r2SCAN with HSE06 band edges predicts that a Sr vacancy defect (Vac(Sr)) in tetragonal Sr2TiO3F2 (P4/nmm) (site 2c at 0.25 0.25 0.4, in the growth that favours it most) (remark: further charges may be stable) has a ΔE_f(q = -1) with the Fermi energy at the VBM of 2.69 eV and a ΔE_f(q = -2) with the Fermi energy at the VBM of 3.75 eV.
r2SCAN gives the (111) surface of SrAg2V4O12 (P4/nbm) (ending in 2 O (out of 3 O) over half a plane of Ag, 2 O, O (out of 3 O) and 4 V, from the bulk band edges) an electron affinity (EA) of 4.7 eV.